Simulation summary

BaB2C8 [Cm] by HSE → mean atomic volume 13.4 Å³/atom